| Formula | Space group | System | Functional | Remark | Result |
|---|---|---|---|---|---|
| AlN3Nb2 | C2/m | S_N defect (next to 3 Al and 3 Nb), 1 of 18 replaced | DFT (PBEsol) | - | lattice constant a 10.47 angstrom; b 2.963 angstrom; unit cell dimension c 8.690 angstrom; average distance from the impurity site to the 6 nearest atoms 2.347 angstrom; ΔV/V (per-atom volumes) 3.306 % |
| NaSbSeTe (11-20) | R3m | t_film = 6.3 Å | DFT (PBEsol) | - | surface energy per unit area 0.49 J m-2 |
| DyLaRu6B4 | P6/mmm | - | DFT (PBE) | - | net magnetization 0.42 Bohr magnetons per atom |
| Ga2SeS | - | neutral Ga-on-Se antisite in a sheet, 36-atom cell | DFT (PBE) | doubtful | total spin moment m_s of the cell 1 μB |